Computed values

At the r²SCAN level, monoclinic ordered Ta0.25Nb0.75N [P2_1/m, #11] (at 3 GPa) shows a DOS within ~0.4 eV of EF of 0.311 states/eV per atom.
At the r²SCAN level, monoclinic Mn2Co3Pt4Ni3 [P2/m, #10] shows a DOS within ~0.4 eV of EF of 0.847 states/eV per atom, a spin polarization near the Fermi level of -48.67 % and a largest on-site spin moment of 3.705 Bohr magnetons.
At the GGA-PBEsol level, orthorhombic VZnHgGa [Amm2, #38] shows a DOS within ~0.4 eV of EF of 0.619 states/eV per atom and a relative energy vs. Pmmm ordering of 4.549 meV/atom.
At the DFT-LDA level, rhombohedral Zn3GaFeO6 [R3m, #160] shows a DOS within ~0.4 eV of EF of 0.216 states/eV per atom, a spin polarization near the Fermi level of -66.94 % and a largest on-site spin moment of 2.098 Bohr magnetons.